Calculated properties

* IrNi5 (P-62m): PBEsol+DMFT largest lasting moment of a d shell in the paramagnet 0.284 μB, largest instantaneous moment of a d shell 1.061 μB, mass enhancement of the quasiparticles 1.750
* tetragonal Li8AuCu (I4_1/a, no. 88), -1% isotropic strain within the (001) plane: HSE12s density of states within about 0.4 eV of the Fermi level 0.333 states/eV per atom
* triclinic GaRuFe (P1, no. 1): MACE-MPA-0 (machine-learned potential) transverse speed of sound in a polycrystal 2.337 km/s, elastic Debye temperature 329.8 K
* tetragonal V2ZnO4, +2% isotropic strain within the (100) plane: BEEF-vdW net magnetic moment 0.0 μB per atom
* Co2PtCu4Al3 (P3m1): MACE-MPA-0 (machine-learned potential) shear modulus (Hill average) 40.90 GPa, Young's modulus (Hill average) 110.2 GPa, elastic constant C11 174.8 GPa, elastic constant C12 109.7 GPa, elastic constant C13 59.53 GPa, elastic constant C33 272.6 GPa
* cotunnite hafnia (Pnma, no. 62): BEEF-vdW median energy of the optical transitions 8.536 eV
* tetragonal AuRu3Hf8 (P4/mmm, no. 123): PET-OMat-S (machine-learned potential) bulk modulus 144 GPa
* Pt12Ni2Ru (I4/m): DFT (r2SCAN) (remark: doubtful: it includes the strain energy of another functional's geometry) formation energy 0.0 eV per atom
* tetragonal ReRb2CsO4 (I-4, no. 82), -3.6% uniaxial deformation along [110]: DFT-PBEsol onset of strong absorption (10 per μm) 3.316 eV, reflectance at 589 nm 14.37 %, refractive index at 589 nm 2.203, extinction coefficient at 589 nm 0.179, refractive index at 193 nm 1.853, extinction coefficient at 193 nm 0.499
* tetragonal AuRhMn2Sb2 (P-4m2, no. 115): DFT (r2SCAN) net magnetic moment 1.4 μB per atom
* hexagonal InGeP (P6_3mc, no. 186), -3% isotropic strain within the (11-20) plane: DFT-PBEsol density of states within about 0.2 eV of the Fermi level 0.371 states/eV per atom, mean in-plane stress, positive in tension -1.435 GPa
* monoclinic Mo2Y5O12 (C2/m, no. 12), -1.5% uniaxial deformation along [100]: hybrid DFT (HSE06) largest spin moment on one atom 0.338 μB